{"compound": "α-Al2O3", "system": "chlorine–hydrogen defect pair (Cl_{O}–H_{i}), charge 0, C1 symmetry, local vibrational mode: the highest of 3, an asymmetric Al-H-Al stretch", "method": "r²SCAN", "fraction of the mode's kinetic energy localized on the defect's H atom": 0.98, "angle between the c axis and the displacement of the defect H atom [°]": 1}
{"compound": "amorphous InGaO_x (In/Ga = 3/1)", "system": "O atom (neighbours In at 2.12 Å (which has 5 O), In at 2.15 Å (5 O), In at 2.20 Å (5 O), In at 2.27 Å (6 O)), defect-free, melt-quenched sample 4, broadened by 1 eV, energy scale aligned to the experimental peak of ZnO", "method": "r2SCAN with half a core hole", "remark": "not checked against measurements; a learned potential made the glass", "O K-edge absorption cross section at the 1st of 3 peaks [Mb]": 1.13, "absolute height of the 2nd of 3 peaks in the oxygen K-edge absorption spectrum [Mb]": 0.91, "O K-edge XANES peak cross-section (peak 3 of 3) [Mb]": 0.98}